Calculated properties

compound; symmetry; system; functional; result
tetragonal Rb2PoBr6; I4/m, no. 87; -; SG4; "G_VRH 3.27 GPa; isotropic Young's modulus in the Voigt–Reuss–Hill (VRH) scheme 8.53 GPa; elastic modulus C11 13.07 GPa; elastic modulus C12 3.35 GPa; elastic modulus C13 5.11 GPa"
monoclinic Na4H2O2BrCl; Pm, no. 6; -3% uniaxial strain along [010], other dimensions held; PET-OMat-S (machine-learned potential); "strain-induced change in total energy 3.251 meV atom⁻¹; σ_uniaxial (tensile > 0) -2.130 GPa"